compound, system, functional, remark, Zn 2p BE shift vs. mean Zn BE of the defect-free film [eV]
amorphous InGaZnO4, "Zn atom (neighbours O at 1.89, 1.95 and 1.99 Å; H at 1.75 Å; nearest metal Ga at 2.97 Å; 1.75 Å from the defect) at an O vacancy holding one H (charge +1; as H on metal; the missing O was bonded to 1 In and 2 Zn; nearest metals Zn at 2.0 Å, In at 2.1 Å, Zn at 2.3 Å, Ga at 2.8 Å and Ga at 3.0 Å)", LAK ΔSCF on r²SCAN geometries, "not checked against measurements; a learned potential made the glass; without the cell's charged background, about 0.2 eV higher per unit of positive charge", 0.23